Calculated properties

Task: estimate the r2SCAN+rVV10 result for Y4IrTe2Se (space group P2/m).
Answer: field gradient Vzz (Ir) -11.8 ×10²¹ V/m², field gradient's asymmetry (Ir) 0.02, quadrupole coupling size (Ir) 233 MHz and highest NQR line (Ir) 117 MHz

Task: estimate the r²SCAN result for HfIrGa (space group P-62m).
Answer: field gradient Vzz (Hf) -11.3 ×10²¹ V/m², field gradient's asymmetry (Hf) 0.68, quadrupole coupling size (Hf) 918 MHz and highest NQR line (Hf) 187 MHz